First-principles data

We ran r2SCAN on neutral Vac<sub>Mg</sub> in orthorhombic MgZn<sub>2</sub>O<sub>3</sub> [Pmn2<sub>1</sub>] (48-atom supercell) and found that its net magnetic moment of the simulation cell (spin only) is 2 μB and its largest local magnetic moment (spin contribution) is 0.285 μB.
When LaYSbBi [R3m] is calculated with r2SCAN, the unit-cell parameter a is 4.556 angstrom and the c-axis lattice parameter is 22.27 angstrom.
When a (100) slab of tetragonal WFeIr<sub>2</sub> [I4/mmm] (t<sub>film</sub> = 3.8 Å) is calculated with r2SCAN (remark: doubtful: it includes the strain energy of another functional's geometry), the surface energy σ is 3.19 J/m².
We ran r2SCAN on orthorhombic InAl<sub>4</sub>P<sub>3</sub>As<sub>2</sub> [Imm2] (remark: doubtful) and found that its conduction-band effective mass is 0.33 m_e.
We ran r2SCAN on a (10-10) slab of trigonal MgYNi<sub>2</sub>Si<sub>2</sub> [P-3m1] (t<sub>film</sub> = 13.9 Å) and found that its density of states within about 0.2 eV of the Fermi energy is 0.559 states/eV per atom.
We ran r2SCAN on orthorhombic YIn<sub>2</sub>Sc<sub>3</sub>Pd<sub>6</sub> [Immm] and found that its compression modulus is 120 GPa.
When monoclinic K<sub>2</sub>Cd<sub>2</sub>F<sub>2</sub>Br<sub>3</sub>Cl [Pm] is calculated with HSE06, the theoretical electronic band gap is 4.55 eV.
When β-dichromium nitride is calculated with r²SCAN+rVV10, the density of states within about 0.4 eV of the Fermi energy is 1.018 states/eV per atom.